DFT results

At the r2SCAN level, epsilon-NbN (P63/mmc) shows a density of states within about 0.2 eV of the Fermi energy of 0.561 states/eV per atom.
At the r2SCAN level, ScAg5 (C2/m, #12) (+2% biaxial strain in the (010) plane, other dimensions held) shows a density of states within about 0.2 eV of the Fermi energy of 0.467 states/eV per atom, a strain-induced change in total energy of 8.088 meV/atom and an average in-plane stress (σ_xx + σ_yy)/2 (tensile > 0) of 3.408 GPa.
According to HSE06, BaPd2Ga (Pmmn) has a density of states within about 0.2 eV of the Fermi energy of 0.315 states/eV per atom.
At the PBEsol level, MgFePd6 (P4/mmm) (+2% biaxial strain in the (001) plane) shows a density of states within about 0.2 eV of the Fermi energy of 0.886 states/eV per atom, a spin polarization P close to the Fermi level of -8.96 %, a maximum spin magnetic moment on a single atom of 3.196 μB, a MAE per atom (> 0 for easy axis) of -0.021 meV/atom, a magnetocrystalline anisotropy constant K (K > 0 for an easy axis) of -0.228 MJ/m³ and an atomic orbital magnetic moment (most magnetic element) of 0.058 μB.
At the optB88-vdW level, 2H-NbS2 (-2% uniaxial strain along [11-20]) shows a density of states within about 0.2 eV of the Fermi energy of 0.912 states/eV per atom, a strain-induced change in total energy of 3.659 meV/atom and a uniaxial stress σ (positive in tension) of -3.205 GPa.
According to vdW-DF, InGa2B2Bi5 (R3m, #160) (+1.2% biaxial strain in the (0001) plane) has a density of states within about 0.2 eV of the Fermi energy of 0.185 states/eV per atom.
At the r2SCAN level, Y4SiSe3 (I4/mmm, #139) shows a density of states within about 0.2 eV of the Fermi energy of 0.316 states/eV per atom.
At the v2-sregTM level, BiTe (Fm-3m) shows a density of states within about 0.2 eV of the Fermi energy of 0.803 states/eV per atom and a ⟨v_F⟩ of 11.66 10⁵ m/s.